crystal	symmetry	functional	remark	result	experiment
NbZrCN	P6₃mc	the RPA on formation and cohesion (on r²SCAN's orbitals)	from hcp Zr	formation energy in the random phase approximation -1.25 eV/atom	-
MgAg7	Fm-3m	the RPA on formation and cohesion (on r²SCAN's orbitals)	-	formation energy in the random phase approximation -0.05 eV/atom; RPA cohesive energy 2.62 eV/atom	-
Bi₂Pd	Fm-3m	the RPA on formation and cohesion (on r²SCAN's orbitals)	-	formation energy in the random phase approximation -0.26 eV/atom; RPA cohesive energy 3.14 eV/atom	-
rock-salt ThN	Fm-3m	the RPA on formation and cohesion (on r²SCAN's orbitals)	-	formation energy in the random phase approximation -1.50 eV/atom	formation enthalpy = -378.7 kJ/mol, or -1.962 eV/atom (cubic, 298 K)
Re₃ON	P-3m1	the RPA on formation and cohesion (on r²SCAN's orbitals)	-	formation energy in the random phase approximation -0.41 eV/atom; RPA cohesive energy 6.58 eV/atom	-